Simulation summary

## HAsO2 in Pna2_1
r2SCAN+rVV10 shifted to the HSE06 gap results
RI (long-wavelength limit): 1.82
high-frequency relative permittivity: 3.32
index of refraction at 589 nm: 1.86
long-wavelength Δn: 0.129
Δn(589 nm): 0.141
Abbe number: 34

## PbCuCmSe3 in Cmcm
r2SCAN+rVV10 shifted to the HSE06 gap results
RI (long-wavelength limit): 3.12
high-frequency relative permittivity: 9.73
index of refraction at 589 nm: 3.66
long-wavelength Δn: 0.201
Δn(589 nm): 0.343
absorption threshold for vertical transitions at α = 1 μm⁻¹: 2.20 eV

## Li6UO6 in R-3m
r2SCAN shifted to the HSE06 gap results
RI (long-wavelength limit): 1.77
high-frequency relative permittivity: 3.12
index of refraction at 589 nm: 1.80
long-wavelength Δn: 0.071
Δn(589 nm): 0.076
Abbe number: 32

## lead selenide PbSe in P6_3/mmc
r2SCAN+rVV10 shifted to the HSE06 gap results
RI (long-wavelength limit): 4.15
high-frequency relative permittivity: 17.3
index of refraction at 589 nm: 5.29
long-wavelength Δn: 1.080
Δn(589 nm): 1.697
absorption threshold for vertical transitions at α = 1 μm⁻¹: 0.70 eV
lab value: PbSe (Fm-3m): refractive index = 4.6 (at 3000 nm); PbSe (rock-salt, Fm-3m): electronic permittivity = 25.2

## lithium cerium tin chloride LiCeSnCl6 in P-31c
r2SCAN+U shifted to the HSE06 gap results
RI (long-wavelength limit): 1.79
high-frequency relative permittivity: 3.21
index of refraction at 589 nm: 1.82
long-wavelength Δn: 0.015
Δn(589 nm): 0.015
Abbe number: 36

## PaO2F in P3m1
r2SCAN shifted to the HSE06 gap with spin–orbit coupling results
RI (long-wavelength limit): 2.02
high-frequency relative permittivity: 4.07
index of refraction at 589 nm: 2.07
long-wavelength Δn: 0.172
Δn(589 nm): 0.179
Abbe number: 29

## SbAsTe3 in Pnma
r2SCAN+rVV10 shifted to the HSE06 gap results
RI (long-wavelength limit): 5.21
high-frequency relative permittivity: 27.1
index of refraction at 589 nm: 5.37
long-wavelength Δn: 1.070
Δn(589 nm): 0.931
absorption threshold for vertical transitions at α = 1 μm⁻¹: 0.88 eV

## Sm3Sb5O12 in I-43m
r2SCAN shifted to the HSE06 gap results
remark: 4f levels left out
RI (long-wavelength limit): 2.11
high-frequency relative permittivity: 4.44
index of refraction at 589 nm: 2.18
Abbe number: 20
absorption threshold for vertical transitions at α = 1 μm⁻¹: 4.27 eV
calculated absorption onset energy minus bandgap: 0.01 eV